First-principles data

crystal	space group	case	functional	²⁷Al quadrupolar coupling constant [MHz]	net unpaired spin inside the atomic Voronoi polyhedron [electrons]
wurtzite AlN	P63mc	Li on Al's site next to a vacancy of N, charge +2, spin 1/2, about Cs symmetry, nucleus: Al with 4 N at 1.87 to 1.88 Å, 1.88 Å from the atom with the most spin	DD-PBE0 on HSE06 geometries	-2.41	0.000